Calculated properties

crystal & space group & case & theory & result & expt. \\
\hline
In2B5N6P & R3m & - & rev-vdW-DF2 & density of states within about 0.4 eV of the Fermi level 0.143 states/eV per atom & - \\
AuBiCu$_2$Se$_4$ & I-42m & - & r2SCAN+rVV10 & density of states within about 0.4 eV of the Fermi level 0.578 states/eV per atom & - \\
AuLiNi$_6$Pt$_4$ & I4/mmm & - & AM05 & density of states within about 0.4 eV of the Fermi level 1.366 states/eV per atom; spin polarisation near the Fermi level -34.75 %; largest spin moment on one atom 0.647 μB & - \\
Co$_2$Ni$_2$Ru & C2/m & - & DFT-r2SCAN & density of states within about 0.4 eV of the Fermi level 1.099 states/eV per atom; spin polarisation near the Fermi level -41.48 %; largest spin moment on one atom 1.956 μB & - \\
C$_3$Mo$_2$Si$_3$W$_4$ & P3m1 & - & r2SCAN+SOC & density of states within about 0.4 eV of the Fermi level 0.397 states/eV per atom & - \\
Ag$_3$Ca$_2$Ge$_4$Mn & C222 & - & DFT (LDA) & density of states within about 0.4 eV of the Fermi level 0.377 states/eV per atom; spin polarisation near the Fermi level -0.29 %; largest spin moment on one atom 3.766 μB & - \\
CoGe$_2$Ni$_4$PdPt$_2$Si$_2$ & I4mm & - & r2SCAN+rVV10 & density of states within about 0.4 eV of the Fermi level 0.378 states/eV per atom & - \\
CoGe$_3$Pt$_2$Ti$_3$ & R32 & - & HSEsol & density of states within about 0.4 eV of the Fermi level 0.385 states/eV per atom & - \\
As$_6$CdGe$_3$Zn$_2$ & C2 & - & optB88-vdW & density of states within about 0.4 eV of the Fermi level 0.168 states/eV per atom; energy of mixing from ZnGeAs2 and CdGeAs2 in the P-4m2 structure 4.325 meV/atom & - \\
Bi$_3$Ca$_2$Pt & R32 & - & DFT-PBEsol & density of states within about 0.4 eV of the Fermi level 0.474 states/eV per atom; shear modulus (Hill average) 12.02 GPa; Young's modulus (Hill average) 33.30 GPa; highest zone-centre vibration of the computed cell 191.6 cm⁻¹; Poisson's ratio (Hill average) 0.386; longitudinal speed of sound in a polycrystal 2.703 km/s & - \\
In$_3$Pd$_2$PtZn$_3$Zr$_3$ & Imm2 & - & DFT-PBEsol & density of states within about 0.4 eV of the Fermi level 0.369 states/eV per atom; highest zone-centre vibration of the computed cell 205.5 cm⁻¹; energy of mixing from ZrPtZnIn and ZrPdZnIn in the F-43m structure -1.352 meV/atom & - \\
CoNi3 & P4/mmm & - & DFT-HSE06 & density of states within about 0.4 eV of the Fermi level 0.440 states/eV per atom; spin polarisation near the Fermi level -53.89 %; largest spin moment on one atom 2.169 μB & CoNi3 (Fm-3m): ordered moment 1.9 μB (for Co, neutron diffraction) \\
Bi$_3$K$_4$Pb$_2$Sb & Cm & - & DFT-PBEsol & density of states within about 0.4 eV of the Fermi level 0.537 states/eV per atom; highest zone-centre vibration of the computed cell 140.6 cm⁻¹; energy of mixing from K2PbSb2 and K2PbBi2 in the Ibam structure 0.514 meV/atom & - \\
AlGa$_2$N$_3$Zr$_6$ & C2/m & - & DFT-HSE06 & density of states within about 0.4 eV of the Fermi level 0.301 states/eV per atom; shear modulus (Hill average) 89.06 GPa; Young's modulus (Hill average) 223.5 GPa; highest zone-centre vibration of the computed cell 531.2 cm⁻¹; energy of mixing from Zr2GaN and Zr2AlN in the R-3m structure 2.638 meV/atom; Poisson's ratio (Hill average) 0.255 & - \\
Fe$_6$Hf$_2$Ta$_3$Zr & Cmmm & - & PBEsol+SOC & density of states within about 0.4 eV of the Fermi level 0.770 states/eV per atom; largest spin moment on one atom 0.775 μB; largest orbital moment on one atom, in size 0.027 μB & - \\
AsBiLa$_3$Sb & C2/c & pressure: 2 GPa & DFT (LDA) & density of states within about 0.4 eV of the Fermi level 0.210 states/eV per atom & - \\
YHfSb & I4/mmm & - & DFT-HSE06 & density of states within about 0.4 eV of the Fermi level 0.743 states/eV per atom & - \\
C$_6$Hf$_4$MoNb & C2/m & - & WC & density of states within about 0.4 eV of the Fermi level 0.269 states/eV per atom & - \\
Cr$_4$Mg & P-1 & - & WC & density of states within about 0.4 eV of the Fermi level 0.931 states/eV per atom & - \\
CoAl & R-3m & - & rSCAN & density of states within about 0.4 eV of the Fermi level 0.455 states/eV per atom & - \\
Ga$_3$LaSc$_2$ & P4/mmm & - & DFT (LDA) & density of states within about 0.4 eV of the Fermi level 0.609 states/eV per atom & - \\
Mn2FeCoAl8 & I4/mmm & - & DFT-PBEsol & density of states within about 0.4 eV of the Fermi level 0.542 states/eV per atom; spin polarisation near the Fermi level -26.89 %; shear modulus (Hill average) 78.61 GPa; Young's modulus (Hill average) 200.3 GPa; highest zone-centre vibration of the computed cell 439.6 cm⁻¹; largest spin moment on one atom 0.993 μB & - \\
Al$_5$GaN$_5$P & P3m1 & (0001)-plane biaxial strain: +3%, cell clamped out of plane & HSE12 & density of states within about 0.4 eV of the Fermi level 0.016 states/eV per atom & - \\
PtMn & P4/mmm & +2.25% biaxial strain in the (110) plane, other dimensions held & TM & density of states within about 0.4 eV of the Fermi level 0.455 states/eV per atom; largest spin moment on one atom 3.846 μB & unstrained PtMn (tetragonal, P4/mmm): ordered moment 4.3 μB (for Mn, 290 K) \\
Ni$_6$Sc$_4$TiV & C2/m & - & BEEF-vdW & density of states within about 0.4 eV of the Fermi level 0.993 states/eV per atom & - \\
HfNb2N3 & P-6m2 & - & DFT-r2SCAN & density of states within about 0.4 eV of the Fermi level 0.278 states/eV per atom & - \\
AgAuGa4 & P4/mmm & - & DFT-r2SCAN & density of states within about 0.4 eV of the Fermi level 0.287 states/eV per atom & - \\
CoCuTa$_{10}$ & C2/m & - & DFT (LDA) & density of states within about 0.4 eV of the Fermi level 0.818 states/eV per atom; spin polarisation near the Fermi level -1.36 %; largest spin moment on one atom 0.397 μB & - \\
AsMnSe$_4$ & P-1 & - & r2SCAN+SOC & density of states within about 0.4 eV of the Fermi level 0.308 states/eV per atom; largest spin moment on one atom 3.161 μB; largest orbital moment on one atom, in size 0.023 μB & - \\
Ni2PdSn & P4/mmm & - & SOGGA11 & density of states within about 0.4 eV of the Fermi level 0.956 states/eV per atom & - \\
Hf$_4$Si$_4$Ta$_3$W & I-42m & - & DFT-PBEsol & density of states within about 0.4 eV of the Fermi level 0.345 states/eV per atom; highest zone-centre vibration of the computed cell 373.2 cm⁻¹ & - \\
AuIn$_4$ & Ccce & - & DFT-r2SCAN & density of states within about 0.4 eV of the Fermi level 0.376 states/eV per atom; highest zone-centre vibration of the computed cell 140.0 cm⁻¹ & - \\